Hf2WAu (#123) by r2SCAN -> R(450 nm) 51 %, R(550 nm) 47 %, R(633 nm) 47 %, R(650 nm) 47 %
CuSnAs2 (I-42d) by r2SCAN -> average interband ε₂ between 800 and 2500 nm 13
Sr5Pb3ZnO12 (#189) by r2SCAN -> formation energy -2.12 eV per atom
C14H11NO4 (C2/c) by r²SCAN+rVV10 -> m*_DOS (electrons) 2.7 m₀, 300 K effective density of conduction-band states NC 1.1e+20 cm^-3, energy difference between the first and second conduction bands 0.00 eV, valence-band hole effective mass 4.0 m₀, density-of-states mass md* for holes 5.4 m₀, NV (300 K) 3.1e+20 cm^-3
Mn9Fe4O24 (#8) by r²SCAN+U -> VBM offset between the two spin channels 0.52 eV, opposite-spin conduction band edge above the CBM 0.07 eV
HgZnTe2 (I-42d) by GW (G₀W₀@r²SCAN) -> calculated direct gap Eg^dir 1.11 eV, quasiparticle renormalization factor Z at the VBM 0.75, CBM quasiparticle weight Z 0.77, calculated band gap with SOC 0.86 eV, calculated minimum vertical band gap in the presence of SOC 0.86 eV
NiPd3Si4 (P21/m) by r2SCAN -> plasma energy ħω_p 5.00 eV, RMS Fermi velocity 7.18 ×10⁵ m/s, figure of merit ρ0λ 14.6 ×10⁻¹⁶ Ω m², smallest intraband plasma frequency 4.31 eV, largest principal value of ωp 5.53 eV, ρ × λ (best axis) 11.6 ×10⁻¹⁶ Ω m²
NaPdInF6 (#163) by r2SCAN -> me* in the ab plane 26 m₀
Rb4MgCdSn2 (#12) by r2SCAN -> formation energy -0.26 eV per atom
gillespite II (BaFeSi4O10) by r²SCAN+U -> VBM offset between the two spin channels 0.52 eV, opposite-spin conduction band edge above the CBM 0.19 eV
Sr2CaCu9 (R-3m) by r2SCAN -> σ_abs/V for a small spherical nanoparticle in water at λ = 400–700 nm 28 μm²/μm³, σ_abs/V for a small spherical nanoparticle in water at λ = 700–1350 nm 3.9 μm²/μm³
SrCuPS4 (#82) by r²SCAN+rVV10 -> Cu quadrupolar coupling constant CQ (absolute value) 10.3 MHz, highest nuclear quadrupole resonance frequency of copper 5.17 MHz, Vzz at the P nucleus 1.26 ×10²¹ V/m², asymmetry parameter of the electric field gradient at P 0.00, Vzz at the S nucleus 18.5 ×10²¹ V/m², asymmetry parameter of the electric field gradient at S 0.03
pyrochlore yttrium dititanate (#227) by r2SCAN -> average Bader charge of Y 2.27 e, average Bader charge of Ti 2.39 e, average Bader charge of O -1.33 e
PaSc3Ru3 (#160) by r2SCAN -> spectral position of the reflectivity minimum 460 nm, reflectivity at the dip wavelength 51 %
Y4NSe2S (P2/m) by r2SCAN -> elastic shear modulus 63.8 GPa, elastic modulus 157 GPa, Poisson's ratio σ 0.23, density ρ 5.57 g cm⁻³, incompressibility K 97.5 GPa, AU 0.49
Rh2MnAl (#123) by r2SCAN -> density of states at the Fermi energy 0.44 per eV per atom
AgGaSiSe4 (I-4) by r²SCAN+rVV10 -> dNN(Si–Se) 2.29 Å, dNN(Ga–Se) 2.42 Å, dNN(Ag–Se) 2.63 Å
Ni6Pd5Pt (#71) by r2SCAN -> plasma energy ħω_p 6.02 eV, RMS Fermi velocity 3.84 ×10⁵ m/s, figure of merit ρ0λ 6.85 ×10⁻¹⁶ Ω m², smallest intraband plasma frequency 5.86 eV, largest principal value of ωp 6.13 eV, ρ × λ (best axis) 6.66 ×10⁻¹⁶ Ω m²
C12H10CuIN4 (P-1) by r²SCAN+rVV10 shifted to the HSE06 gap -> photon energy hν at the 1 per micron onset of direct absorption 3.43 eV, calculated absorption onset relative to the band gap 0.09 eV, photon energy hν at the 10 per micron onset of direct absorption 4.22 eV, direct-transition absorption coefficient α(589 nm) 0.00 per μm, ideal solar cell efficiency η (thickness L = 0.5 μm, direct absorption) 1.6 %
TaCo2Cu (P4/mmm) by r2SCAN -> plasma energy ħω_p 2.08 eV, RMS Fermi velocity 4.16 ×10⁵ m/s, figure of merit ρ0λ 51.9 ×10⁻¹⁶ Ω m², smallest intraband plasma frequency 1.94 eV, largest principal value of ωp 2.34 eV, ρ × λ (best axis) 40.9 ×10⁻¹⁶ Ω m²
CaIr6Ga12 (#166) by r2SCAN -> number of 5d electrons per iridium atom in filled states 8.1, normalized first moment of the occupied Ir 5d projected density of states about EF -2.71 eV, number of 4s electrons per gallium atom in filled states 1.1, normalized first moment of the occupied Ga 4s projected density of states about EF -6.75 eV, number of 4p electrons per gallium atom in filled states 2.1, normalized first moment of the occupied Ga 4p projected density of states about EF -3.88 eV
C8H10N4Se2 (C2/c) by r²SCAN+rVV10 -> stiffness coefficient c11 21.1 GPa, stiffness coefficient c12 6.5 GPa, stiffness coefficient c13 5.0 GPa, stiffness coefficient c22 21.1 GPa, stiffness coefficient c23 10.9 GPa, stiffness coefficient c33 37.3 GPa
C18H14O2 (#2) by r²SCAN+rVV10 -> number of 2p electrons per carbon atom in filled states 2.8, C 2p-band center vs. VBM (occupied states) -5.01 eV, number of 1s electrons per hydrogen atom in filled states 0.7, H 1s-band center vs. VBM (occupied states) -5.90 eV, number of 2p electrons per oxygen atom in filled states 4.6, O 2p-band center vs. VBM (occupied states) -4.56 eV
Ni2Se3 (R-3c) by r2SCAN -> plasma energy ħω_p 2.89 eV, RMS Fermi velocity 3.35 ×10⁵ m/s, figure of merit ρ0λ 21.0 ×10⁻¹⁶ Ω m², smallest intraband plasma frequency 2.86 eV, largest principal value of ωp 2.95 eV, ρ × λ (best axis) 20.7 ×10⁻¹⁶ Ω m²
Cu6OF11 (#1) by r²SCAN shifted to the HSE06 gap -> refractive index in the long-wavelength limit 2.00, electronic part of the relative permittivity (εel) 3.99, RI at 589 nm 2.45, double refraction at long wavelengths 0.273, double refraction for 589 nm light 0.578, photon energy hν at the 1 per micron onset of direct absorption 2.19 eV
Ca5(AsO4)3(O2) (#176) by r2SCAN -> formation energy -2.37 eV per atom
Ag4SnSb (#99) by r2SCAN (remark: metallic, and in good metals electrons carry most of the heat) -> carrier thermal conductivity LσT at 300 K calculated with PBEsol 56 W m⁻¹ K⁻¹, B/G ratio 4.81, longitudinal elastic wave velocity (vl) 3.34 km/s, speed of sound (transverse waves) 1.35 km/s, mean acoustic wave velocity 1.52 km/s, TD 165 K, minimum lattice thermal conductivity 0.44 W m⁻¹ K⁻¹
Sc2Ni3Ga (P63/mmc) by r2SCAN -> elastic shear modulus 67.5 GPa, elastic modulus 175 GPa, Poisson's ratio σ 0.29, density ρ 6.57 g cm⁻³, incompressibility K 142 GPa, AU 0.68
ZrNiAs2 (#129) by r2SCAN -> lightness (L*) 81, CIELAB a* 1, b* value 1, C* 1
FeRhIr2 (#139), 193Ir Mössbauer spectrum by r2SCAN -> chemical isomer shift of Ir relative to iridium metal 0.52 mm/s
PtInF7 (P21/c) by r2SCAN -> mean atoms-in-molecules (AIM) basin volume for Pt 12.1 Å^3, mean atoms-in-molecules (AIM) basin volume for In 10.6 Å^3, mean atoms-in-molecules (AIM) basin volume for F 12.9 Å^3
Li4CoSnO6 (#5) by r²SCAN+U -> hole effective mass along [010] 3.2 m₀, effective hole mass along a direction tilted 18° from the normal to the a–b plane 3.5 m₀, hole effective mass at 18 degrees from the crystallographic a direction 20 m₀